| crystal | case | functional | remark | result |
|---|---|---|---|---|
| a Si dangling bond (backed by three O) near the interface of SiO2 on Si(001) under 1.5% biaxial tension | 3.6 Å into the amorphous SiO2 from interface 2 | HSE06 | one site in one model; one charge is only metastable; this method missed its lab check | vertical level above valence band of Si (charge -1 to 0) 0.43 eV; relaxation energy after the vertical transition (charge -1 to 0) 1.31 eV; mass-weighted displacement ΔQ between the charge states (0/-1) 1.9 amu^½ Å |
| (110)-oriented Si with a HfO2/SiO2 stack on top | Si dangling bond (backed by three Si, a centre of the Pb family) near the interface, 0.9 Å into the Si from interface 1, the upper (110) face of Si against SiO2 | HSE06 | one site in one model; one charge is only metastable; this method failed its lab check | vertical level above valence band of Si (charge 0 to -1) 1.49 eV; relaxation energy after the vertical transition (charge 0 to -1) 0.23 eV; vertical level above valence band of Si (charge -1 to 0) 0.88 eV; relaxation energy after the vertical transition (charge -1 to 0) 0.38 eV; mass-weighted displacement ΔQ between the charge states (0/-1) 3.1 amu^½ Å |